Simulation summary

Sc$_2$InS in R3m, No. 160
functional: vdW-DF3-opt2
DOS near E$_F$ (about ±0.2 eV): 0.568 states/eV per atom
mean Fermi velocity ⟨v$_F$⟩: 3.460 10⁵ m/s

Zr$_2$FePtSb$_2$ in I-42d, No. 122, neutral iron-on-platinum antisite defect, 24-atom cell, from the pure elements
functional: MACE-MPA-0 (machine-learned potential)
defect formation energy: 1.5 eV

ScNi$_3$B$_2$ in Imma, No. 74, neutral vacant nickel site (4-fold site), 36-atom cell
functional: SOGGA11
DOS near E$_F$ (about ±0.4 eV): 0.529 states/eV per atom

Pb3SeTe2 in P4/nmm, (100) surface, 11.3 Å film
functional: GGA-PBEsol
E$_{vac}$ − E$_{CBM}$: 4.2 eV